PBE0-D3(BJ)//ωB97X-D3(BJ) predicts that dissociative electron attachment to gas-phase SeOF2 yielding SeOF⁻ + F (remark: not checked against measurements) has a thermodynamic threshold energy at 0 K of 1.94 eV.